cubic yttrium sesquioxide (space group Ia-3, no. 206), H-Hf pair (H_i–Hf_Y), charge-state-specific ground-state geometry by DD-r2SCAN (remark: the pair may not be bound; its two charges lie on unlike sites or axes; not checked against measurements) => (+2/0) thermodynamic transition level above the valence band edge 3.81 eV, pressure coefficient of the energy separation from the VBM up to the (+2/0) level -5 meV/GPa, d(E_C − E_T)/dp, +2/0 level 34 meV/GPa
trigonal yttrium oxide fluoride, Pd interstitial (Pd_i) by G0W0@r2SCAN + r2SCAN relaxation energies (remark: a lower state may be missing; less sure for a partly filled d or f shell; an unsure finite-size correction; the carriers may be the host's own; a charge may not be stable; the host's gap may be too narrow; not converged with the cell's size; not checked against measurements) => (+4/+3) thermodynamic transition level above the valence band edge 1.23 eV
silicon carbodiimide nitride (Si2CN4) (space group Aea2, no. 41), Y-on-C substitution (Y_C) by G0W0@r2SCAN + r2SCAN relaxation energies (remark: less sure for a partly filled d or f shell; the host's gap may be too narrow; not converged with the cell's size; not checked against measurements) => acceptor ionization energy (0/-1) 3.19 eV
Ni substituting for W adjacent to V_S in free-standing monolayer 2H-WS2 by r2SCAN+rVV10 (remark: such values missed their lab check) => (-1/-2) thermodynamic transition level above the valence band edge 2.51 eV, (-1/-2) thermodynamic transition level below the conduction band edge -0.54 eV, ε(-1/-2) vs. vacuum -3.44 eV
rutile GeO2 (space group P42/mnm), W on Ge's site by DD-RSH-CAM (remark: spin-orbit coupling matters here, and is left out; less sure for a partly filled d or f shell; the host's gap may be too wide) => (+2/+1) thermodynamic transition level above the valence band edge 2.34 eV, (+2/+1) thermodynamic transition level below the conduction band edge 2.86 eV
baddeleyite-type hafnium(IV) oxide, vacancy-W pair (V_O–W_Hf), 3-fold Hf-coordinated O site, mean distance 2.08 Å, total magnetic moment 2 μB for q = 0 and 3 μB for q = -1, metastable configuration for q = 0 by DD-r2SCAN => acceptor ionization energy (0/-1) 4.74 eV, (0/-1) thermodynamic transition level below the conduction band edge 1.84 eV
indium gallium zinc oxide (InGaZnO4) (space group P2/m, no. 10), O-O pair (O_i–O_i), cation-ordered structure, total magnetic moment 1 μB for q = -1 and 0 μB for q = -2 by DD-r2SCAN (remark: one charge is never the lowest (negative U); the pair isn't bound at some charges) => (-1/-2) thermodynamic transition level above the valence band edge 2.64 eV, (-1/-2) thermodynamic transition level below the conduction band edge 1.44 eV
Ge4Se3S (space group P-1, no. 2), In-on-Ge substitution (In_Ge), ordered alloy, Wyckoff position 2i with 1 S and 2 Se neighbors at an average distance of 2.53 Å by r2SCAN+rVV10 with HSE06 band edges (remark: this method missed its lab check) => acceptor ionization energy (0/-1) 0.49 eV, (0/-1) thermodynamic transition level below the conduction band edge 0.96 eV
GaAlSb2 (space group P-4m2), Ta on Ga's site, an ordered alloy by hybrid DFT (HSE06) (remark: spin-orbit coupling matters here, and is left out; less sure for a partly filled d or f shell) => (+1/0) thermodynamic transition level above the valence band edge 0.21 eV, donor ionization energy (+1/0) 0.89 eV
luzonite-type Ga3AlAs4, Rh-on-Al substitution (Rh_Al), alloy with ordered site occupancies by G0W0@r2SCAN + r2SCAN relaxation energies (remark: less sure for a partly filled d or f shell; a charge may not be stable; a lower state may be missing; not converged with the cell's size; not checked against measurements) => (+2/+1) thermodynamic transition level above the valence band edge 0.22 eV
MgZnO2 (space group Pmc21, no. 26), Ru interstitial (Ru_i), alloy with ordered site occupancies by r2SCAN with HSE06 band edges (remark: a lower state may be missing; less sure for a partly filled d or f shell; a charge may not be stable; the host's gap may be too narrow) => (+1/0) thermodynamic transition level above the valence band edge 3.08 eV, donor ionization energy (+1/0) 0.79 eV
hafnium zirconate (HfZrO4) (space group Pc, no. 7), C-on-O substitution (C_O), before capture: O site, 2 Hf + 2 Zr at d̄ = 2.19 Å, after capturing an electron: O site, 2 Hf + 2 Zr at d̄ = 2.19 Å, M = 0 μB (q = +4), 1 μB (q = +3), metastable at q = +3 by DD-r2SCAN (remark: it has rearranged away from the named sites) => (+4/+3) thermodynamic transition level above the valence band edge 4.63 eV, (+4/+3) thermodynamic transition level below the conduction band edge 1.70 eV
interstitial Ag in amorphous GeSe2, averaged over the lowest-energy site in each cell by r2SCAN+rVV10 on r2SCAN geometries (remark: not checked against measurements; a learned potential made the glass; the guest binds to a flaw of the glass in some cells; a charge between them is left out, as it didn't stay on the guest) => (+1/-1) thermodynamic transition level above the valence band edge 0.46 eV
zincblende cadmium(II) telluride (space group F-43m, no. 216), Re-on-Cd substitution (Re_Cd), μ_tot(q = +1) = 0 μB, μ_tot(q = 0) = 1 μB, q = 0 in a metastable atomic configuration by hybrid DFT (HSE06) (remark: a lower electronic state was found) => (+1/0) thermodynamic transition level above the valence band edge 1.32 eV, donor ionization energy (+1/0) 0.20 eV
GaAl3P4 (space group P-43m, no. 215), Re-on-Ga substitution (Re_Ga), alloy with ordered site occupancies by DD-RSH-CAM (remark: spin-orbit coupling matters here, and is left out; less sure for a partly filled d or f shell) => (+2/+1) thermodynamic transition level above the valence band edge 0.37 eV, (+2/+1) thermodynamic transition level below the conduction band edge 2.09 eV, (+1/0) thermodynamic transition level above the valence band edge 0.94 eV, donor ionization energy (+1/0) 1.52 eV, acceptor ionization energy (0/-1) 2.23 eV, (0/-1) thermodynamic transition level below the conduction band edge 0.23 eV
diamond cubic Si (space group Fd-3m), Bi on Si's site next to Te on Si's site, in its lowest form at each charge by DFT (r2SCAN) => (+1/0) thermodynamic transition level above the valence band edge 0.69 eV, pressure coefficient of the energy separation from the VBM up to the (+1/0) level -11 meV/GPa, d(E_C − E_T)/dp, +1/0 level -7 meV/GPa
extra La atom in porous OSG (SiCOH) with CH3:Si = 2:3, averaged over the lowest-energy site in each cell by HSE06 on r2SCAN geometries (remark: not checked against measurements; the glass is a bond-switching model) => (+2/+1) thermodynamic transition level above the valence band edge 2.26 eV, (+1/0) thermodynamic transition level above the valence band edge 5.49 eV
an extra Mg atom in hydrogenated amorphous carbon (a-C:H) with 36% H, mean over cells' lowest sites by PBEsol on r2SCAN geometries (remark: not checked against measurements; the glass is a bond-switching model; charge or spin leaves the guest in some cells) => (+1/0) thermodynamic transition level above the valence band edge 0.62 eV
α-Al2O3 (space group R-3c), Ca on Al's site next to interstitial H, in its lowest form at each charge by DD-r2SCAN (remark: not checked against measurements) => (+2/+1) thermodynamic transition level above the valence band edge 1.18 eV, pressure coefficient of the energy separation from the VBM up to the (+2/+1) level -17 meV/GPa, d(E_C − E_T)/dp, +2/+1 level 67 meV/GPa
cristobalite-like GeSe2 (space group I-42d), interstitial Au by DD-RSH-CAM (remark: a lower state may be missing; spin-orbit coupling matters here, and is left out; less sure for a partly filled d or f shell; this method missed its lab check) => (+1/0) thermodynamic transition level above the valence band edge 2.34 eV, donor ionization energy (+1/0) 0.51 eV
cubic zinc telluride, Sb-on-Zn substitution (Sb_Zn), charge-state-specific ground-state geometry by hybrid DFT (HSE06) (remark: not checked against measurements) => (+2/+1) thermodynamic transition level above the valence band edge 0.11 eV, pressure coefficient of the energy separation from the VBM up to the (+2/+1) level -15 meV/GPa, d(E_C − E_T)/dp, +2/+1 level 124 meV/GPa
ferroelectric lithium metaniobate, Sr-on-Nb substitution (Sr_Nb) by DD-RSH-CAM => (+3/+1) thermodynamic transition level above the valence band edge 2.31 eV, (+3/+1) thermodynamic transition level below the conduction band edge 3.89 eV, (+1/-1) thermodynamic transition level above the valence band edge 2.57 eV, (+1/-1) thermodynamic transition level below the conduction band edge 3.62 eV, (-1/-3) thermodynamic transition level above the valence band edge 2.84 eV, (-1/-3) thermodynamic transition level below the conduction band edge 3.36 eV
Mg3CdTe4 (space group P-43m), Sn on Mg's site, an ordered alloy by hybrid DFT (HSE06) (remark: spin-orbit coupling matters here, and is left out; the host's gap may be too narrow) => (+2/+1) thermodynamic transition level above the valence band edge 0.92 eV, (+2/+1) thermodynamic transition level below the conduction band edge 1.83 eV, (+1/0) thermodynamic transition level above the valence band edge 1.28 eV, donor ionization energy (+1/0) 1.47 eV
cubic lanthanum sesquioxide (space group Ia-3, no. 206), W-on-La substitution (W_La), 24d site, 6-fold O coordination, mean distance 2.45 Å by r2SCAN with HSE06 band edges (remark: spin-orbit coupling matters here, and is left out; less sure for a partly filled d or f shell; r2SCAN misplaces the host's 4f levels; a charge may not be stable; the host's gap may be too narrow) => (-1/-2) thermodynamic transition level above the valence band edge 4.65 eV, (-1/-2) thermodynamic transition level below the conduction band edge 0.28 eV
α-quartz silicon(IV) oxide, B interstitial (B_i), N↑ − N↓ equivalent to 0 μB at q = +3 and 1 μB at q = +2 by DD-r2SCAN (remark: one charge is never the lowest (negative U); an unsure charge correction) => (+3/+2) thermodynamic transition level above the valence band edge 5.14 eV, (+3/+2) thermodynamic transition level below the conduction band edge 5.44 eV
zincblende zinc monosulfide, Al-Ag pair (Al_Zn–Ag_Zn), charge-state-specific ground-state geometry by hybrid DFT (HSE06) (remark: not checked against measurements) => (+1/0) thermodynamic transition level above the valence band edge 0.24 eV, pressure coefficient of the energy separation from the VBM up to the (+1/0) level -7 meV/GPa, d(E_C − E_T)/dp, +1/0 level 70 meV/GPa
beta-gallium sesquioxide, vacancy-Ti pair (V_Ga–Ti_Ga), charge-state-specific ground-state geometry by hybrid DFT (HSE06) (remark: the spin is unsure; not checked against measurements) => (+1/0) thermodynamic transition level above the valence band edge 0.66 eV, pressure coefficient of the energy separation from the VBM up to the (+1/0) level -23 meV/GPa, d(E_C − E_T)/dp, +1/0 level 69 meV/GPa
cubic Sc2O3 (space group Ia-3), N on O's site next to a vacancy of O, in its lowest form at each charge by hybrid DFT (HSE06) (remark: not checked against measurements) => acceptor ionization energy (0/-1) 4.56 eV, pressure coefficient of the energy separation from the VBM up to the (0/-1) level 3 meV/GPa, d(E_C − E_T)/dp, 0/-1 level 5 meV/GPa
Ge4SeS3 (space group P-1, no. 2), Y-on-Ge substitution (Y_Ge), atomically ordered alloy, substitution at the 2i Wyckoff site, 3 neighbouring S atoms, average site–S distance 2.44 Å by DD-RSH-CAM + a hydrogenic model with r2SCAN's band mass (remark: this method missed its lab check) => (+1/0) thermodynamic transition level above the valence band edge 1.54 eV, donor ionization energy (+1/0) 0.03 eV
zincite (zinc monoxide), As-on-O substitution (As_O), μ_tot(q = +5) = 0 μB, μ_tot(q = +4) = 1 μB, q = +5 in a metastable atomic configuration by DFT (r2SCAN) (remark: it has rearranged away from the named sites; one charge is never the lowest (negative U); the same atoms are lower as another defect; an unsure charge correction; this method missed its lab check) => (+5/+4) thermodynamic transition level above the valence band edge 0.03 eV, (+5/+4) thermodynamic transition level below the conduction band edge 1.23 eV
wurtzite GaN (space group P63mc), B on Ga's site next to Li on Ga's site, net spin 1 μB at charge +1 and 0 μB at charge 0, in a metastable form at charge 0 by HISS (remark: the same atoms are lower as another defect; this method missed its lab check) => (+1/0) thermodynamic transition level above the valence band edge 2.06 eV, donor ionization energy (+1/0) 2.00 eV
Al4Sb3As (space group P-43m, no. 215), B-on-As substitution (B_As), alloy with ordered site occupancies by r2SCAN+rVV10 with HSE06 band edges (remark: not converged with the cell's size; spin-orbit coupling matters here, and is left out; a charge may not be stable) => acceptor ionization energy (0/-1) 0.32 eV, (0/-1) thermodynamic transition level below the conduction band edge 1.10 eV